Simulation summary

When triclinic V13Mo2 (P-1, triclinic) is calculated with DFT (r2SCAN), the electrons per atom (filled shells, V 3d) is 3.9, the band centre from the Fermi level (filled shells, V 3d) is -1.48 eV, the electrons per atom (filled shells, Mo 4d) is 5.5 and the band centre from the Fermi level (filled shells, Mo 4d) is -2.24 eV. When RbK3(SeO3)2 (P-3) is calculated with DFT (r2SCAN), the electrons per atom (filled shells, O 2p) is 5.0 and the band centre from the valence band top (filled shells, O 2p) is -1.98 eV. We ran DFT (r2SCAN) on MgRhSn2 (Cmcm) and found that its electrons per atom (filled shells, Rh 4d) is 8.6, its band centre from the Fermi level (filled shells, Rh 4d) is -2.74 eV, its electrons per atom (filled shells, Sn 5s) is 1.4, its band centre from the Fermi level (filled shells, Sn 5s) is -7.81 eV, its electrons per atom (filled shells, Sn 5p) is 2.9 and its band centre from the Fermi level (filled shells, Sn 5p) is -3.59 eV. When Sb2(SO4)3 (P21/c) is calculated with DFT (r2SCAN), the electrons per atom (filled shells, Sb 5s) is 1.8, the band centre from the valence band top (filled shells, Sb 5s) is -5.75 eV, the electrons per atom (filled shells, Sb 5p) is 1.3, the band centre from the valence band top (filled shells, Sb 5p) is -4.94 eV, the electrons per atom (filled shells, S 3p) is 1.2 and the band centre from the valence band top (filled shells, S 3p) is -6.46 eV. When monoclinic Ce2VWN6 (P2_1/c, monoclinic) is calculated with DFT (r2SCAN), the electrons per atom (filled shells, W 5d) is 3.4, the band centre from the Fermi level (filled shells, W 5d) is -4.95 eV, the electrons per atom (filled shells, N 2p) is 3.9 and the band centre from the Fermi level (filled shells, N 2p) is -3.69 eV. When ZnSc4N2S (P-6m2) is calculated with DFT (r2SCAN), the electrons per atom (filled shells, S 3p) is 4.8 and the band centre from the Fermi level (filled shells, S 3p) is -4.79 eV. We ran DFT (r2SCAN) on tetragonal AgZnAl2 (P4mm, tetragonal) and found that its electrons per atom (filled shells, Ag 4d) is 9.8, its band centre from the Fermi level (filled shells, Ag 4d) is -5.60 eV, its electrons per atom (filled shells, Zn 3d) is 10, its band centre from the Fermi level (filled shells, Zn 3d) is -7.83 eV, its electrons per atom (filled shells, Al 3p) is 2.4 and its band centre from the Fermi level (filled shells, Al 3p) is -4.38 eV. We ran DFT (r2SCAN) on Ru2Al (Cmcm) and found that its electrons per atom (filled shells, Ru 4d) is 7.3, its band centre from the Fermi level (filled shells, Ru 4d) is -3.00 eV, its electrons per atom (filled shells, Al 3p) is 2.1 and its band centre from the Fermi level (filled shells, Al 3p) is -4.17 eV. When monoclinic Ti7Rh4Ir2B8 (Pm, monoclinic) is calculated with DFT (r2SCAN), the electrons per atom (filled shells, Ti 3d) is 2.8, the band centre from the Fermi level (filled shells, Ti 3d) is -2.85 eV, the electrons per atom (filled shells, Rh 4d) is 8.2, the band centre from the Fermi level (filled shells, Rh 4d) is -3.67 eV, the electrons per atom (filled shells, Ir 5d) is 7.8 and the band centre from the Fermi level (filled shells, Ir 5d) is -4.03 eV. We ran DFT (r2SCAN) on hexagonal PdIn2Ga3 (P6_3/mmc, hexagonal) and found that its electrons per atom (filled shells, Pd 4d) is 9.3, its band centre from the Fermi level (filled shells, Pd 4d) is -3.35 eV, its electrons per atom (filled shells, In 5s) is 1.3, its band centre from the Fermi level (filled shells, In 5s) is -4.09 eV, its electrons per atom (filled shells, In 5p) is 1.6 and its band centre from the Fermi level (filled shells, In 5p) is -4.32 eV. We ran r2SCAN+U on triclinic V7Sb3O24 (P1, triclinic) and found that its electrons per atom (filled shells, O 2p) is 4.9 and its band centre from the valence band top (filled shells, O 2p) is -3.86 eV. When Hf3Pt4Si4 (Immm) is calculated with DFT (r2SCAN), the electrons per atom (filled shells, Hf 5d) is 3.1, the band centre from the Fermi level (filled shells, Hf 5d) is -3.22 eV, the electrons per atom (filled shells, Pt 5d) is 8.9, the band centre from the Fermi level (filled shells, Pt 5d) is -4.84 eV, the electrons per atom (filled shells, Si 3p) is 3.0 and the band centre from the Fermi level (filled shells, Si 3p) is -4.70 eV. We ran DFT (r2SCAN) on monoclinic Be3(PO4)2·2H2O (C2/c, monoclinic) and found that its electrons per atom (filled shells, H 1s) is 0.4, its band centre from the valence band top (filled shells, H 1s) is -6.87 eV, its electrons per atom (filled shells, P 3p) is 1.1, its band centre from the valence band top (filled shells, P 3p) is -5.06 eV, its electrons per atom (filled shells, O 2p) is 5.0 and its band centre from the valence band top (filled shells, O 2p) is -2.97 eV. When Tl4Sn5S12 (P-1) is calculated with r2SCAN+rVV10, the electrons per atom (filled shells, Tl 6s) is 1.9, the band centre from the valence band top (filled shells, Tl 6s) is -3.96 eV, the electrons per atom (filled shells, Tl 6p) is 0.9, the electrons per atom (filled shells, Sn 5s) is 1.2, the band centre from the valence band top (filled shells, Sn 5s) is -8.03 eV and the electrons per atom (filled shells, Sn 5p) is 2.0. When rhombohedral LiRh(CO3)2 (R-3, rhombohedral) is calculated with DFT (r2SCAN), the electrons per atom (filled shells, Rh 4d) is 7.3, the band centre from the valence band top (filled shells, Rh 4d) is -1.80 eV, the electrons per atom (filled shells, C 2p) is 1.4, the band centre from the valence band top (filled shells, C 2p) is -7.26 eV, the electrons per atom (filled shells, O 2p) is 4.7 and the band centre from the valence band top (filled shells, O 2p) is -4.56 eV. We ran DFT (r2SCAN) on hexagonal Ti4AsPN2 (P-6m2, hexagonal) and found that its electrons per atom (filled shells, P 3p) is 3.8, its band centre from the Fermi level (filled shells, P 3p) is -3.66 eV, its electrons per atom (filled shells, N 2p) is 4.2 and its band centre from the Fermi level (filled shells, N 2p) is -5.34 eV. When triclinic C10H10CrO5S (P-1, triclinic) is calculated with r2SCAN+rVV10, the electrons per atom (filled shells, O 2p) is 4.4, the band centre from the valence band top (filled shells, O 2p) is -6.36 eV, the electrons per atom (filled shells, S 3p) is 3.7 and the band centre from the valence band top (filled shells, S 3p) is -3.45 eV. We ran r2SCAN+rVV10 on monoclinic NiThI (C2/m, monoclinic) and found that its electrons per atom (filled shells, I 5p) is 5.2 and its band centre from the Fermi level (filled shells, I 5p) is -3.89 eV. When tetragonal AmNi2GeP (I4mm, tetragonal) is calculated with DFT (r2SCAN), the electrons per atom (filled shells, Am 6d) is 2.4, the electrons per atom (filled shells, Am 5f) is 6.6, the band centre from the Fermi level (filled shells, Am 5f) is -0.66 eV, the electrons per atom (filled shells, Ni 3d) is 8.9, the band centre from the Fermi level (filled shells, Ni 3d) is -2.18 eV and the electrons per atom (filled shells, Ge 4s) is 1.3. When monoclinic La6Ge2SbSe3 (C2/m, monoclinic) is calculated with r2SCAN+rVV10, the electrons per atom (filled shells, La 5d) is 2.0, the electrons per atom (filled shells, La 4f) is 0.2, the band centre from the Fermi level (filled shells, La 4f) is -1.85 eV, the electrons per atom (filled shells, Ge 4s) is 1.4, the band centre from the Fermi level (filled shells, Ge 4s) is -7.47 eV and the electrons per atom (filled shells, Ge 4p) is 3.0. When triclinic C20H20CoN2O8 (P-1, triclinic) is calculated with r2SCAN+rVV10, the electrons per atom (filled shells, N 2p) is 3.4, the band centre from the valence band top (filled shells, N 2p) is -5.37 eV, the electrons per atom (filled shells, H 1s) is 0.6, the band centre from the valence band top (filled shells, H 1s) is -6.97 eV, the electrons per atom (filled shells, Co 3d) is 7.2 and the band centre from the valence band top (filled shells, Co 3d) is -1.81 eV. When GdB2C2 (P4/mbm) is calculated with DFT (r2SCAN), the electrons per atom (filled shells, Gd 5d) is 1.8, the band centre from the Fermi level (filled shells, Gd 5d) is -4.57 eV, the electrons per atom (filled shells, Gd 4f) is 7.1, the band centre from the Fermi level (filled shells, Gd 4f) is -5.53 eV, the electrons per atom (filled shells, B 2p) is 2.2 and the electrons per atom (filled shells, C 2p) is 3.4. We ran r2SCAN+rVV10 on monoclinic C13H10ClNO (P2_1, monoclinic) and found that its electrons per atom (filled shells, N 2p) is 3.8, its band centre from the valence band top (filled shells, N 2p) is -5.49 eV, its electrons per atom (filled shells, Cl 3p) is 5.1 and its band centre from the valence band top (filled shells, Cl 3p) is -3.09 eV. When tetragonal La2MgRh3Ge4 (P-4m2, tetragonal) is calculated with DFT (r2SCAN), the electrons per atom (filled shells, Ge 4s) is 1.4, the band centre from the Fermi level (filled shells, Ge 4s) is -8.83 eV, the electrons per atom (filled shells, Ge 4p) is 2.9 and the band centre from the Fermi level (filled shells, Ge 4p) is -2.94 eV. We ran DFT (r2SCAN) on LaAg2 (P6/mmm) and found that its electrons per atom (filled shells, La 5d) is 2.3, its band centre from the Fermi level (filled shells, La 5d) is -2.00 eV, its electrons per atom (filled shells, La 4f) is 0.1, its band centre from the Fermi level (filled shells, La 4f) is -1.82 eV, its electrons per atom (filled shells, Ag 4d) is 9.8 and its band centre from the Fermi level (filled shells, Ag 4d) is -5.06 eV. We ran DFT (r2SCAN) on orthorhombic Hf3Cu4Si4 (Immm, orthorhombic) and found that its electrons per atom (filled shells, Hf 5d) is 3.3, its band centre from the Fermi level (filled shells, Hf 5d) is -3.18 eV, its electrons per atom (filled shells, Cu 3d) is 9.7, its band centre from the Fermi level (filled shells, Cu 3d) is -4.43 eV, its electrons per atom (filled shells, Si 3p) is 3.2 and its band centre from the Fermi level (filled shells, Si 3p) is -4.28 eV. When rhombohedral Y3Pd8In (R3m, rhombohedral) is calculated with DFT (r2SCAN), the electrons per atom (filled shells, Y 4d) is 1.9, the band centre from the Fermi level (filled shells, Y 4d) is -2.75 eV, the electrons per atom (filled shells, Pd 4d) is 9.3, the band centre from the Fermi level (filled shells, Pd 4d) is -3.08 eV, the electrons per atom (filled shells, In 5s) is 1.3 and the band centre from the Fermi level (filled shells, In 5s) is -5.66 eV. When hexagonal La3MnBi5 (P6_3/mcm, hexagonal) is calculated with r2SCAN+rVV10, the electrons per atom (filled shells, La 5d) is 2.1, the electrons per atom (filled shells, La 4f) is 0.2, the band centre from the Fermi level (filled shells, La 4f) is -1.18 eV, the electrons per atom (filled shells, Mn 3d) is 5.5, the band centre from the Fermi level (filled shells, Mn 3d) is -3.45 eV and the electrons per atom (filled shells, Bi 6s) is 1.7. When orthorhombic VWNiIr (Pmmm, orthorhombic) is calculated with DFT (r2SCAN), the electrons per atom (filled shells, Ir 5d) is 7.9 and the band centre from the Fermi level (filled shells, Ir 5d) is -3.84 eV. When orthorhombic VWIrPt (Pmmm, orthorhombic) is calculated with DFT (r2SCAN), the electrons per atom (filled shells, V 3d) is 3.9, the band centre from the Fermi level (filled shells, V 3d) is -2.05 eV, the electrons per atom (filled shells, W 5d) is 4.9, the band centre from the Fermi level (filled shells, W 5d) is -3.15 eV, the electrons per atom (filled shells, Ir 5d) is 7.9 and the band centre from the Fermi level (filled shells, Ir 5d) is -3.67 eV. When CaRhAs (I41md) is calculated with DFT (r2SCAN), the electrons per atom (filled shells, Rh 4d) is 8.6, the band centre from the Fermi level (filled shells, Rh 4d) is -2.45 eV, the electrons per atom (filled shells, As 4s) is 1.7, the band centre from the Fermi level (filled shells, As 4s) is -11.54 eV, the electrons per atom (filled shells, As 4p) is 4.0 and the band centre from the Fermi level (filled shells, As 4p) is -3.60 eV. When monoclinic C12H14AgN3O3S (Pc, monoclinic) is calculated with r2SCAN+rVV10, the electrons per atom (filled shells, N 2p) is 3.6, the band centre from the valence band top (filled shells, N 2p) is -5.62 eV, the electrons per atom (filled shells, H 1s) is 0.6, the band centre from the valence band top (filled shells, H 1s) is -6.18 eV, the electrons per atom (filled shells, S 3p) is 1.5 and the band centre from the valence band top (filled shells, S 3p) is -7.22 eV.